{"compound": "Np₂AsTe", "space_group": "P4/mmm", "method": "PBE", "net magnetization [μ_B/atom]": 2.13}